{"compound": "Y-substituted Pbca Hf0.5Zr0.5O2 (antipolar orthorhombic), Y/(all cations) = 6.25%, compensating O vacancy site fraction = 1.56%", "system": "on a (001) polar-phase template at -3% epitaxial strain, in its own energetically favored orientation, one Hf15Zr15Y2O63 quasirandom configuration", "method": "r²SCAN+rVV10", "effective coordination number (ECN) of Y": 6.4, "average bond length of Y [Å]": 2.249, "effective coordination number (ECN) of Hf": 6.8, "average bond length of Hf [Å]": 2.126, "effective coordination number (ECN) of Zr": 6.7, "average bond length of Zr [Å]": 2.138}